Computed values

* extra O atom at an interstitial site in a stack of monoclinic HfO2(010) between TiN(001) electrodes, 2.3 Å into the electrode, measured from interface 1, 9.4×10¹³/cm²: r²SCAN (remark: one site in one model; the defect moves or rebonds away from this site) shortest interatomic distance from the O atom to a bonded neighbor, Ti 2.09 Å, atoms-in-molecules (AIM) net charge on the oxygen atom -1.40 e